First-principles data

- GaLaCa₃Sb₄ [No. 31]: DFT (r2SCAN) density 4.80 g/cm³, energy above competing phases 31 meV/atom, cohesive energy 3.66 eV/atom, states at Fermi level 0.06 per eV per atom
- WS₄ [No. 124]: r2SCAN+rVV10 volume 18 Å³/atom
- rubidium vanadium(III) pyrophosphate (RbVP₂O₇) [No. 14]: r2SCAN+U formation energy -2.6 eV/atom
- hafnium mononitride (HfN) [No. 194], (101̄0)-oriented surface: DFT (r2SCAN) work function 3.6 eV; vs experiment: HfN (Fm-3m): work function = 3.7 eV
- Ni₂Mg₄GeO₈ [No. 139]: DFT (r2SCAN) net magnetic moment 0.0 μB/atom
- Al₃YS₆ [No. 141]: r2SCAN+rVV10 density 2.96 g/cm³, energy above competing phases 110 meV/atom, cohesive energy 4.85 eV/atom
- NbCuRaS₄ [No. 82]: DFT (r2SCAN) density 4.82 g/cm³, cohesive energy 4.74 eV/atom
- Bi2Sn2O5 [P21]: r2SCAN+rVV10 density 8.16 g/cm³, energy above competing phases 62 meV/atom
- BiPt₂Sc₅ [No. 140]: DFT (r2SCAN) volume 22 Å³/atom
- yttrium iron garnet (Y₃Fe₅O₁₂), (100)-oriented surface: r2SCAN+U surface energy 1.3 J/m2
- CBi [No. 164], treated as non-magnetic: r2SCAN+rVV10 formation energy 0.0 eV/atom
- Mg₃Sr₂O₅ [No. 2]: DFT (r2SCAN) volume 13 Å³/atom
- BiPdCo₂ [No. 129]: r2SCAN+rVV10 (remark: the magnetic order is undecided) largest atomic moment 2.16 μB, magnetisation 0.00 T, size of the spin polarisation at Fermi level 0.00 %, lead of parallel spins over the best other order 0.0 meV per magnetic atom
- In2SiSe5 [Pc]: r2SCAN+rVV10 volume 28 Å³/atom
- marcasite-type NiSe2 [Pnnm]: DFT (r2SCAN) net magnetic moment 0.0 μB/atom
- Cr₄Sb₂P₃ [No. 12]: r2SCAN+rVV10 density 5.77 g/cm³, energy above competing phases 111 meV/atom, cohesive energy 3.78 eV/atom, states at Fermi level 0.35 per eV per atom
- FeMgCaTe₃ [No. 1]: DFT (r2SCAN) theoretical band gap 0.2 eV
- IrMnHf₂ [No. 225], (311)-oriented surface, treated as non-magnetic: DFT (r2SCAN) surface energy 2.7 J/m2
- GaNb₅Sb₂ [No. 140]: DFT (r2SCAN) (remark: the crystal is unstable) energy given off on taking up H2 0.56 eV per molecule
- PdIn2Se4 [I4/m]: r2SCAN+rVV10 theoretical band gap 1.8 eV
- rubidium iron tetrafluoride (RbFeF₄) [No. 59]: r2SCAN+U formation energy -2.8 eV/atom
- CrMnK₃O₈ [No. 160]: r2SCAN+rVV10 theoretical band gap 1.0 eV
- SnIn₄NaSb₃ [No. 215]: r2SCAN+rVV10 formation energy -0.2 eV/atom
- Cu₃LaO₆ [No. 123]: DFT (r2SCAN) largest atomic moment 0.48 μB, magnetisation 0.00 T, size of the spin polarisation at Fermi level 0.00 %, lead of parallel spins over the best other order -5 meV per magnetic atom